Within r²SCAN0, KSr23Zr4O32 (Cmmm, orthorhombic) is found to have a formation energy from the elements of -3.08 eV atom⁻¹.
Within DFT (r2SCAN), FeGeSi30 (111) (P1, triclinic) (no spin) (remark: may be polar) is found to have a specific surface energy of 1.51 J/m2.